First-principles data

triclinic YInAl6O12 [P1] | GGA-PBE | InAl3O6–YAl3O6 mixing energy (Cm endmembers as reference): -0.555 meV per atom